First-principles data

| compound | space group | case | functional | remark | ionization energy [eV] | expt. |
|---|---|---|---|---|---|---|
| Bi3SbSe3Te3 | - | 2D slab | DFT-HSE06 | doubtful | 6.09 | - |
| SnAsSe3 | - | 2D slab | DFT-PBEsol | - | 5.19 | - |
| wurtzite InP | P63mc | (10-10) surface, 14.2 Å film | HSE06@PBE | - | 5.49 | InP (F-43m): ionisation energy 5.7 eV (photoemission threshold) |
| ordered Ga0.75Al0.25As (0 1 0) surface | #8 | 4.1-Å-thick slab | PBE+D3(BJ) | - | 5.60 | - |
| β-Ge3N4 | P63/m | (0001) surface, 4.7 Å film | DFT-PBE | - | 6.11 | - |
| LaZnSbO | - | (100) film, about 8 Å thick (on the ordered crystal's own axes) | WC | - | 2.98 | - |
| WMoS4 | - | sheet | DFT-r2SCAN | - | 6.03 | - |
| Ta2O5 (0 1 0) surface | #65 | 6.5-Å-thick slab | DFT-PBEsol | - | 5.65 | - |